BaTh(BO3)2 in R-3 by r2SCAN => bulk modulus 86 GPa
lanthanum silver aluminum sulfide (LaAg₂AlS₄) in I222 by r²SCAN+rVV10 => volume 21.2 Å³/atom
B₂ONH in C2/m by r²SCAN+rVV10 => density 1.77 g/cm³, energy above competing phases 90 meV/atom, cohesive energy 5.88 eV/atom
barium platinum gallium oxide (Ba₅Pt₂Ga₂O₅) in P4/mmm, (111) face by r2SCAN => surface energy 0.66 J/m2
lithium protactinium selenide (Li₃PaSe₄) in P2/c by r2SCAN => density 5.30 g/cm³, energy above competing phases -46 meV/atom, cohesive energy 4.17 eV/atom
sodium yttrium telluride (NaYTe₂) in R3̄m, V(Te)⁰ center by r²SCAN+rVV10 => change of the net moment by a vacancy 0.00 μB
NiV2O6 in Pmc21 by r²SCAN+U => density 3.80 g/cm³
AgCuMgSiTe₃Se in P1 by HSE06 with spin-orbit coupling where it matters, at 300 K => density-of-states mass of the holes in HSE06 0.47 mₑ
scandium hafnium germanide (ScHfGe₄) in C2/m, slab: large by r2SCAN => adsorption energy of F by r2SCAN -1.77 eV
BiVWO7 in P-1 by r²SCAN+rVV10 => bulk modulus 71 GPa
Ge₂TeSe in P2₁/m by optB86b-vdW => volume 25.1 Å³/atom
yttrium molybdenum oxide (YMo₃O₁₁) in P2₁ by r²SCAN+U => energy of formation -2.12 eV/atom